Within SevenNet-l3i5+D3(BJ) (machine-learned potential), PtS2Cl2 in C2/m (remark: doubtful: it relaxed to a cell whose proportions differ from the given one's by over 8%) is found to have a bulk modulus of 32 GPa.
Within DFT-PBEsol, BiIn₃Ag₂ in No. 42 is found to have a bulk modulus of 64 GPa.
Mg₆TeSe₅ in No. 12 was studied in DFT-PBEsol, where its bulk modulus equals 61 GPa.
InCuAgSc in No. 216 was studied in DFT-PBEsol, where its bulk modulus equals 105 GPa.
Pb₂Nb in No. 70 was studied in DFT-r2SCAN, where its bulk modulus equals 89 GPa.
Within DFT-PBEsol, BaLu2O4 in Fd-3m is found to have a bulk modulus of 119 GPa.
PdRhSrP₂ in No. 119 was studied in DFT-PBEsol, where its bulk modulus equals 123 GPa.
HgZn₂S₃ in No. 1 was studied in r2SCAN+D3(BJ), where its bulk modulus equals 70 GPa.
In₂Zn₂O₅ in No. 160 was studied in DFT-PBEsol, where its bulk modulus equals 147 GPa.
Cu₂Pt₂Zr₃Hf₅ in No. 8 was studied in MACE-MPA-0 (machine-learned potential), where its bulk modulus equals 139 GPa.
Sc6Ru4Ir in Imm2 was studied in MACE-MPA-0 (machine-learned potential), where its bulk modulus equals 123 GPa.
Zn₂HgMgTeSe₃ in No. 1 was studied in DFT-PBEsol, where its bulk modulus equals 53 GPa.